According to DFT (PBE), C15b MgCu4Sn has a density of electronic states g(E) within roughly 0.4 eV on either side of the Fermi level of 0.164 states/eV per atom.

At the rev-vdW-DF2 level, TaNbW2Se6S2 in Pm shows a density of electronic states g(E) within roughly 0.4 eV on either side of the Fermi level of 0.351 states/eV per atom.